Calculated properties

ScTiFeCo (F-43m) was studied in DFT (r2SCAN) (remark: metallic, and in good metals electrons carry most of the heat), where its Pugh's ductility index (B/G) equals 1.70, its longitudinal sound velocity vL equals 6.01 km s⁻¹, its speed of sound (transverse waves) equals 3.45 km s⁻¹, its mean sound speed equals 3.84 km s⁻¹, its Debye temp. equals 473 K and its minimum lattice thermal conductivity κ_min equals 1.2 W m⁻¹ K⁻¹.
Within r²SCAN+rVV10, Sr5LaTe6 (C2/m) (remark: metallic, and in good metals electrons carry most of the heat) is found to have a Pugh's ductility index (B/G) of 1.65, a longitudinal sound velocity vL of 3.76 km s⁻¹, a speed of sound (transverse waves) of 2.18 km s⁻¹, a mean sound speed of 2.42 km s⁻¹, a Debye temp. of 218 K and a minimum lattice thermal conductivity κ_min of 0.41 W m⁻¹ K⁻¹.
La3Ga4Al7 (C2/m) was studied in DFT (r2SCAN) (remark: metallic, and in good metals electrons carry most of the heat), where its Pugh's ductility index (B/G) equals 1.43, its longitudinal sound velocity vL equals 5.28 km s⁻¹, its speed of sound (transverse waves) equals 3.18 km s⁻¹, its mean sound speed equals 3.51 km s⁻¹, its Debye temp. equals 382 K and its minimum lattice thermal conductivity κ_min equals 0.86 W m⁻¹ K⁻¹.
Within DFT (r2SCAN), Ti3Mn2Si3 (Cmcm) (remark: metallic, and in good metals electrons carry most of the heat) is found to have a Pugh's ductility index (B/G) of 1.52, a longitudinal sound velocity vL of 6.98 km s⁻¹, a speed of sound (transverse waves) of 4.13 km s⁻¹, a mean sound speed of 4.58 km s⁻¹, a Debye temp. of 560 K and a minimum lattice thermal conductivity κ_min of 1.4 W m⁻¹ K⁻¹.